Simulation summary

When the band of the Ge-H stretch of GeH2 bonded to two Si (the higher in wavenumber of 2 such; one mode per cell) at the reacting site before the step Cl* + H* → HCl(g) (with one atom from each of two neighbouring top atoms that aren't dimerised (SiH-Cl and GeH-H); each site atom also has an outer H) on Si (001) (2×1 phase, H-capped elsewhere) (2.4 nm² cell) is calculated with GGA-PBEsol, the harmonic vibrational frequency is 2074 1/cm.